Computed values

HfSiO4 (I41/amd), interstitial Ar
functional: HSE06
remark: the carriers may be the host's own; a lower state may be missing; the guest may have taken a host atom's site; the host's gap may be too narrow; this method missed its lab check
ε(2+/0) − E$_v$: 1.70 eV
E$_c$ − ε(2+/0): 5.55 eV